Simulation summary

Al₂As₄Ca₃ [Pnnm] by DFT-r2SCAN -> root mean square displacement (RMSD) of Ca along the crystallographic a axis at 298 K 0.129 angstrom, rms vibrational amplitude of Ca in the b direction at 298 K 0.098 angstrom, u_rms of Ca along c at 298 K 0.092 angstrom, root mean square displacement (RMSD) of Al along the crystallographic a axis at 298 K 0.097 angstrom, rms vibrational amplitude of Al in the b direction at 298 K 0.087 angstrom, u_rms of Al along c at 298 K 0.090 angstrom